## DyMgPd (P-62m)
DFT-r2SCAN results
remark: 4f moments left out
total magnetic moment per atom: 0.00 Bohr magnetons per atom

## YPd₂P₂(103) surface (I4/mmm)
r2SCAN+rVV10 results
E_vac − EF: 4.22 eV

## PbCdF6 (R-3)
DFT-HSE06 results
calculated min. direct gap: 4.30 eV

## fcc protactinium metal
DFT-PBE results
total magnetic moment per atom: 0.00 Bohr magnetons per atom

## NdMgNi₂ (Pmma)
DFT-r2SCAN results
E_form: -0.23 eV per atom

## double perovskite Ca₂AlTaO₆
DD-r2SCANH with spin-orbit coupling results
calculated VBM–CBM gap: 6.90 eV

## HfN/1.8 nm HfO₂/0.5 nm SiO₂ gate stack (cap plane: 1 Sr, O plane: 2 N)
PBEsol interface line-up with HSE06 oxide band edges results
EWF: 4.35 eV

## lithium hexafluoroplumbate(IV) (P-31m)
r2SCAN+rVV10 results
electron DOS mass: 0.89 m_0
electron effective mass in the lightest direction: 0.88 m_0
maximum directional electron effective mass: 0.94 m_0
DOS effective mass md* for holes: 14.80 m_0
hole effective mass in the lightest direction: 4.62 m_0
highest hole effective mass in any crystal direction: 11.78 m_0

## RhMg (B2) at Mg richness 0
PBE surface energies in the Wulff construction results
contribution of {100} facets to the total surface area: 97.6 %

## Ag₅Ga₅Te₆S₄ (I-42d)
r2SCAN+rVV10 results
total magnetic moment per atom: 0.00 Bohr magnetons per atom

## WS2, doped with 10^18.4 cm⁻³ P, grown at 650 °C with anion share 0.3
VASP (PBEsol) results
remark: an upper limit
common logarithm of the compensating charge per cubic centimetre: 12

## Ti₅NiSb₂ (I4/mcm)
DFT-r2SCAN results
mean atomic volume: 17.3 A^3/atom

## crystal of GaAs with zinc doping of 10^17.85 per cm³, thermally annealed at 400 °C following 720 °C growth at anion share 0.5 under hydrogen at 10^−1 bar
VASP (PBEsol with hybrid band edges) results
log₁₀ of the hole density in cm⁻³: 17.78
common logarithm of the compensating charge per cubic centimetre: 13.67
dopant supersaturation: -0.758 eV

## KB₄O₆Br (P3)
DFT-r2SCAN results
E_form: -2.39 eV per atom

## ZrGeTe3 (R3m)
r2SCAN+rVV10 results
E_form: -0.65 eV per atom

## BeWN₂(10-10) surface (P6₃mc)
DFT-r2SCAN results
E_vac − EF: 4.14 eV

## caustic soda (Pnma)
DFT-HSE06 results
calculated min. direct gap: 5.30 eV

## BaSm₂PtO₅(101) surface (P4/mbm)
DFT-r2SCAN results
specific surface energy: 1.34 J/m²

## iron mononitride (P6₃mc)
DFT-r2SCAN results
total magnetic moment per atom: 0.00 Bohr magnetons per atom

## aluminum-decorated Σ3(111) boundary of tantalum
DFT-PBE results
solute segregation energy ΔE_seg: -1.20 eV per solute
grain-boundary embrittlement energy E_emb: -0.285 eV per solute
energy of segregation of the least tightly bound solute: -1.20 eV
GB expansion: 0.518 Å

## Ga₃InAs₃Sb/AlGa₃Sb₄ (cation first, ε = +1% in AlGa₃Sb₄)
Our DFT code (PBE) results
remark: positive if it keeps its carrier in the second material
valence band edge offset: 0.0287 eV
CB offset: -0.877 eV

## LaAgTe₂ (P3m1)
DFT-HSE06 results
calculated min. direct gap: 2.38 eV

## LiMgH₃ (R-3)
DFT-r2SCAN results
total magnetic moment per atom: 0.00 Bohr magnetons per atom

## MgCu2-type SrAl2 (Fd-3m), (331) surface
DFT-PBE results
specific surface energy: 0.78 J/m²